Nb2AlC MAX phase [P63/mmc], -1.5% biaxial strain in the (0001) plane | DFT-PBE | mean atomic volume 14.4 Å^3/atom